Simulation summary

With r²SCAN+rVV10, we obtain for monoclinic C4H7CdIN2OS2 (space group No. 14) a calculated V(∂Eg^dir/∂V) of 0.52 eV and a bulk modulus of elasticity of 14.1 GPa. With DFT-r2SCAN, we obtain for tetragonal Sc2Co5ZnB2 (space group No. 127) a 3d-projected electron count per Sc site in the occupied bands of 2.0, an EF-referenced center of mass of the occupied Sc 3d partial DOS of -2.35 eV, a 3d-projected electron count per Co site in the occupied bands of 7.9, an EF-referenced center of mass of the occupied Co 3d partial DOS of -1.85 eV, a 3d-projected electron count per Zn site in the occupied bands of 9.9 and an EF-referenced center of mass of the occupied Zn 3d partial DOS of -6.93 eV. With r²SCAN+rVV10, we obtain for trigonal LiAgPdBr6 (space group No. 163) a mh (∥ ab) of 1.4 m_0 and a hole eff. mass (c direction) of 0.76 m_0. With r²SCAN+rVV10 shifted to the HSE06 gap, we obtain for monoclinic CsSmSnS3 (space group No. 11) an index of refraction at 5° to the a-axis for a wavelength of 589 nm of 2.41, a refractive index (589 nm, nearly ⊥ ab plane) of 2.39 and a b-axis refractive index at 589 nm of 3.06. Calculations on orthorhombic Y5Pd6 (space group No. 65) with DFT-r2SCAN yield an orbital-resolved DOS at EF for Y 4d (eV⁻¹ per Y atom) of 0.76 and an orbital-resolved DOS at EF for Pd 4d (eV⁻¹ per Pd atom) of 0.16. Calculations on monoclinic C2H10N2O12S4Zn3 (space group No. 15) with r²SCAN+rVV10 yield a pressure derivative of the band gap of 36.9 meV/GPa, a calculated change in band gap per unit volumetric strain of -0.97 eV, a calculated V(∂Eg^dir/∂V) of -0.83 eV and a bulk modulus of elasticity of 26.2 GPa. With DFT-r2SCAN, we obtain for orthorhombic Sr2AuIn2 (space group No. 38) an ε2^inter(3 eV) of 8.5 and an ε2^inter(5 eV) of 4.5. With DFT-r2SCAN, we obtain for monoclinic Sr2YPdO6 (space group No. 14) a B0 of 143 GPa. Calculations on orthorhombic BaYCuSeS2 (space group No. 63) with DFT-r2SCAN yield an effective mass of electrons of 0.66 m_0. Calculations on YCoF6 (space group C2) with DFT-HSE06 yield a calculated energy band gap of 4.14 eV. Calculations on Ca2MgN (space group R-3m) with DFT-r2SCAN yield a shear elastic modulus of 17.9 GPa, an elastic modulus of 46.1 GPa, a Poisson's ratio (μ) of 0.29, a density ρ of 2.05 g/cm³, a bulk modulus of elasticity of 35.7 GPa and a universal anisotropy index A^U of 3.5. Calculations on hexagonal Mg2Ga (space group No. 190) with DFT-r2SCAN yield an elastic modulus c11 of 93.5 GPa, an elastic modulus c12 of 32.6 GPa, an elastic modulus c13 of 39.1 GPa, an elastic modulus c33 of 63.2 GPa and an elastic modulus c44 of 27.1 GPa.